First-principles data

Compound & Symmetry & Method & Remark & Formation energy [eV per atom] \\
\hline
ordered V2In0.5Al0.5C & P-6m2, no. 187 & PET-OMat-S (machine-learned potential) & - & -0.46 \\
TiTa2Mo & P4/mmm, no. 123 & HSE06 & doubtful: it includes the strain energy of another functional's geometry & -0.06 \\